Simulation summary

Sb2Se2Te in R3m, no. 160, lead replacing antimony (Pb_Sb) (next to 6 Se), 1/14 substitution
functional: HSE06+D3(BJ)
remark: doubtful: it includes the strain energy of another functional's geometry
substitution energy: -0.31 eV

ScBiS3 in P21/m, Sb substituting for S (next to 3 Bi), 1 in 24
functional: AM05
remark: doubtful: it includes the strain energy of another functional's geometry
substitution energy: 1.72 eV

Mo3Ti5C2N2 in C2, no. 5, phosphorus replacing carbon (P_C) (next to 3 Mo and 3 Ti), 1/6 substitution
functional: BEEF-vdW
substitution energy: 1.63 eV

Rh3Cr in Pm-3m, no. 221, molybdenum replacing chromium (Mo_Cr), 1/8 substitution
functional: PET-OMat-S (machine-learned potential)
substitution energy: -0.41 eV

InTi3N in R-3m, no. 166, cadmium replacing titanium (Cd_Ti), 1/21 substitution
functional: DFT-HSE06
remark: doubtful: it includes the strain energy of another functional's geometry
substitution energy: 2.49 eV

B6As5Sb in Pm, no. 6, silicon replacing boron (Si_B) (site 6 of 6), 1/24 substitution
functional: DFT-HSE06
remark: doubtful: it includes the strain energy of another functional's geometry
substitution energy: 2.10 eV

CuAgSb in P4/nmm, no. 129, lead replacing antimony (Pb_Sb), 1/8 substitution
functional: DFT-HSE06
remark: doubtful: it includes the strain energy of another functional's geometry
substitution energy: 0.32 eV

InAl3P3As in P1, Sn substituting for Al (site 2 of 3), 1 in 12
functional: DFT (LDA)
remark: doubtful: it includes the strain energy of another functional's geometry
substitution energy: 2.00 eV

A15 Cr3Ge, cobalt replacing germanium (Co_Ge), 1/8 substitution
functional: DFT-r2SCAN
substitution energy: 1.13 eV

Ga6As5Sb in Pm, In substituting for Ga (site 2 of 6), 1 in 24
functional: DFT-r2SCAN
substitution energy: 0.22 eV

TaPd7 in C2/m, Ag substituting for Pd (next to 8 Pd and 4 Ta), 1 in 28
functional: DFT-HSE06
remark: doubtful
substitution energy: 1.31 eV

AlPd6Hf in P4/mmm, no. 123, zirconium replacing hafnium (Zr_Hf), 1/4 substitution
functional: PET-MAD-S 1.6 (machine-learned potential)
substitution energy: 0.11 eV